Calculated properties

gas-phase reaction MoCp2Cl2 → MoCpCl2 + Cp | CCSD(T)//PBE0-D3(BJ) (remark: not checked against measurements) | reaction enthalpy at 298 K: 288.9 kJ/mol
gas-phase dissociation HiPr-fmd → (CH3)2CHNHCHNC(CH3)2 + H, parent molecule: N,N'-diisopropylformamidine | ωB97M-V//ωB97X-D3(BJ) (remark: not checked against measurements) | bond dissociation energy at 0 K: 3.59 eV
InAs in F-43m, intrinsic stacking fault on (111), under 2% tensile biaxial strain in the plane, repeated every 49 Å | TASK on r2SCAN geometries (remark: not checked against measurements; a shift away from the gap comes only from the repetition) | computed band gap narrowing: -0.004 eV | valence band edge relative to the perfect crystal's: 0.003 eV | conduction band edge relative to the perfect crystal's: 0.007 eV
Rh(CH2CHCH2)3 adsorbed on Rh(111) precovered with 3.8 NH per nm², 1.57 nm² cell | optB88-vdW//rev-vdW-DF2 (remark: the same calculation in rev-vdW-DF2 missed its lab check on clean surfaces) | adsorption energy (negative if bound): -1.10 eV
interstitial H in amorphous In-Ga-Zn oxide (In:Ga:Zn = 2:3:1), 174-atom sample no. 7, Fermi level at the conduction band minimum, against ½H2 | HISS (remark: a learned potential made the glass; not checked against measurements) | formation energy at the most stable site (charge +1): -0.86 eV | formation energy at the most stable site (charge -1, counting only the hydride at -1): -0.03 eV | formation energy at the most stable site (charge -1, as a hydroxyl beside two trapped electrons): 0.12 eV
a-InGaZnO4, Zn atom (neighbours O at 1.88, 1.92, 1.96 and 2.02 Å; H at 1.98 Å; nearest metal Zn at 3.04 Å; 1.98 Å from the defect) at interstitial H (charge 0; as H on metal; nearest metals Zn at 2.0 Å, Ga at 2.3 Å, Ga at 2.5 Å, Zn at 2.6 Å and Zn at 2.7 Å) | LAK on r2SCAN geometries (remark: a learned potential made the glass; the structure isn't a minimum in HSE06; this form is never the stable one in HSE06) | net s spin on the atom (in its PAW sphere): -0.012 electrons | net p spin on the atom (in its PAW sphere): -0.008 electrons | net d spin on the atom (in its PAW sphere): 0.058 electrons
second transition state in the aqueous cleavage of the Ge-Ge bond of GeH2(OH)-GeH3 (a cluster model of germanium) by HF2⁻, 3 further explicit waters, etchant at 1 mol/L, direct path with no adduct; at this point: H transfer | ωB97M-V/SMD//B3LYP-D4 | intrinsic atomic orbital charge on the central Ge: 1.22 e | intrinsic atomic orbital charge on the leaving Ge: -0.18 e
amorphous multicomponent oxide with In, Ga and Zn cations in a mole ratio of 3:2:1, O atom (bonded to 2 In and 1 Ga at 1.85 to 2.12 Å), defect-free quenched configuration #1 | LAK on r2SCAN geometries (remark: such values missed their lab check; a learned potential made the glass) | quadrupole coupling C_Q of ¹⁷O: 4.85 MHz
amorphous Si3N4 with surface densities of 4.3 NH2 and 4.3 NH per nm², reaction N-H* + HfI4 → N-HfI3* + HI, cell footprint 1.16 nm², gas pressure set to 10 Pa | transition-state theory on HSE06-D3(BJ)//r2SCAN+rVV10 (remark: r2SCAN+rVV10 missed its lab check on sticking probabilities; includes a surface proton's move; its edge-sharing tetrahedra may be unusually reactive; one patch of a glass that a learned potential made; the slab has a lower form) | Arrhenius activation energy of the reaction from the adsorbed state (250 °C): 1.07 eV | log10 of the rate constant of the reaction from the adsorbed state in s⁻¹ (250 °C): 1.4
*SiCl4 → *SiCl3 + *Cl over Cu(111) | RPBE//rev-vdW-DF2 | energy of the transition state relative to the gas-phase reactant: 1.63 eV
gas-phase electron-impact dissociative ionization Ba(OH)2 + e⁻ → OH⁺ + Ba(OH) + 2e⁻ | r2SCAN-D4//ωB97X-D3(BJ) (remark: not checked against measurements) | thermochemical threshold energy at 0 K: 17.43 eV
gaseous Si2Cl6, name: hexachlorodisilane (HCDS) | PBE0-D3(BJ)//ωB97X-D3(BJ) | vertical ionization energy: 10.35 eV | adiabatic ionization energy: 9.63 eV
clean Si(100)-p(2×2) with buckled dimers, Si atom (in C3H9Si; bonded to 3 C, and to Si of the surface) of reacted SiMe3(OH) (split into C3H9Si (on Si) and OH (on Si)), at a coverage of 0.85/nm² | PBEsol ΔSCF on r2SCAN+rVV10 geometries (remark: its lab check passed, but had no case like this; other products may be lower) | core-level Si 2p3/2 binding energy (from the vacuum level of the adsorbate-free surface, calibrated to one measured line): 104.83 eV | core-level Si 2p3/2 binding-energy shift (relative to the substrate's own line): 0.49 eV
an isolated pair of neutral P and Sr atoms, lowest electronic state found, the interaction energy over the bare nuclei's repulsion | scalar-relativistic r2SCAN (remark: not checked against measurements) | screening function (0.5 Å apart): 0.0697 | screening function (0.6 Å apart): 0.0472 | screening function (0.7 Å apart): 0.0339 | screening function (0.8 Å apart): 0.0255 | screening function (0.9 Å apart): 0.0194 | screening function (1 Å apart): 0.0145
Cu(dmap) adsorbed on Al-terminated θ-CuAl2(001), dmap: 1-dimethylamino-2-propoxide | optB88-vdW//rev-vdW-DF2 (remark: the same calculation in rev-vdW-DF2 missed its lab check) | formation energy (against Cu(s), CH4(g), H2O(g), NH3(g) and H2(g)): 2.46 eV
the first transition state in the aqueous cleavage of the Si-H bond of Si(OH)2F-H by HF, 3 further explicit waters, etchant at 1 mol/L, associative path; at this point: Si-F forms and 2 H transfers | B3LYP-D4/C-PCM | Si-H distance (bond to the leaving group): 1.462 Å | magnitude of the imaginary frequency: 180 cm-1 | Si-F distance (forming bond): 2.292 Å | angle between the forming bond and the bond to the leaving group: 79 degrees
TiN(111) covered by 2/3 ML O + 1/3 ML OH, both on the N sites that continue the bulk lattice, surface Ti atom (bonded to 3 O, and to O and C of the adsorbate; 0.7 Å above the adsorbate-free surface's top heavy atom) beside intact adsorbed benzaldehyde, at a coverage of 1.08/nm² | PBEsol ΔSCF on r2SCAN+rVV10 geometries (remark: its lab check passed, but had no case like this; an idealized termination; a bond of the surface opens) | core-level Ti 2p3/2 binding-energy shift (relative to the substrate's own line): 0.54 eV
a-SiO2 functionalized with OH at 4.1 groups/nm², Cl atom (bonded to Nb; Cl-Nb 2.26 Å) of intact adsorbed NbCl5, at a coverage of 0.69/nm² | HSE06 ΔSCF on r2SCAN+rVV10 geometries (remark: not checked against measurements; one small patch, and a learned potential made the glass; the surface is metastable, as it has a lower form) | core-level Cl 2p3/2 binding-energy shift (relative to Cl bonded to Nb in gaseous NbCl5, 2.27 Å from its heavy neighbour): -1.02 eV
gas-phase reaction Co(mmp)2 → Co(mmp) + mmp, mmp: 1-methoxy-2-methyl-2-propoxo | a collision-limit estimate on PBE0-D3(BJ) (remark: not checked against measurements; a ground state's spin is unsure) | log10 of an upper bound on the high-pressure rate constant in s⁻¹ (200 °C): -26.9 | log10 of an upper bound on the high-pressure rate constant in s⁻¹ (300 °C): -18.5 | log10 of an upper bound on the high-pressure rate constant in s⁻¹ (400 °C): -12.6
C-for-Si substitution at the (211) twin boundary in C11b WSi2, solute at its minimum-energy site, area per solute 0.85 nm² | r2SCAN | shortest C-W distance from the solute: 2.18 Å | shortest C-Si distance from the solute: 2.26 Å | Bader charge of the C solute: -1.34 e | Voronoi volume of the C solute: 11.7 Å³
iron–niobium neutral-atom pair in isolation, lowest potential curve found, separated-atom asymptote set to zero | scalar-relativistic CCSD(T) (remark: not checked against measurements) | interaction energy (0.3 Å apart): 7082.3 eV | interaction energy (0.35 Å apart): 4715.8 eV | interaction energy (0.4 Å apart): 3285.0 eV | interaction energy (0.45 Å apart): 2352.6 eV | interaction energy (0.5 Å apart): 1716.8 eV | interaction energy (0.6 Å apart): 965.9 eV
substitutional Al on the Zr site in the TiN(001)/m-ZrO2(010)/TiN(001) MIM stack, O-rich by 5.5 per nm², interface #1, 3.4 Å from the electrode's outermost atomic layer, in the monoclinic phase of ZrO2, CN = 7 (O), 9.2×10¹³/cm² | PBEsol (remark: one site in one model; the defect moves or rebonds away from this site) | number of Bader electrons that the electrode gains from the defect: -0.34 | Bader charge of the Al atom: 2.53 e
H3PO4 + GeH2(SiH3)2 reaction yielding P(O)(OH)2(OGeH2SiH3) + SiH4 in water, 1 M undissociated species in pure water, implicit solvent only | LC-ωPBE-D3(BJ)/SMD//B3LYP-D4 (remark: checked against only a few measurements) | Gibbs energy of reaction at 25 °C: -10.1 kJ/mol
freestanding HfO2 membrane with (110) faces and 3 cation layers, derived from the polar oIII polymorph (Pca2_1), bare slab, polar direction along c | r2SCAN+rVV10 (remark: not checked against measurements; it may have no barrier to the lower form; only metastable) | polar displacement in the film's middle as a share of the bulk's (along the bulk's direction): 84 % | polar displacement of the cations relative to the anions in the film's middle (in-plane magnitude): 0.248 Å | polar displacement of the cations relative to the anions in the film's middle (out-of-plane magnitude): 0.057 Å